CdAlSbTe (space group Pmm2, No. 25); r²SCAN; density 5.01 g/cm³; energy above competing phases 67 meV/atom; cohesive energy 2.72 eV/atom